DFT results

compound & symmetry & case & theory & remark & mean Fermi velocity [10⁵ m/s] \\
\hline
PtNi & P-6m2 & - & LDA & doubtful & 2.340 \\
AuPd & R-3m & +1% biaxial strain in the (0001) plane & r²SCAN & - & 5.329 \\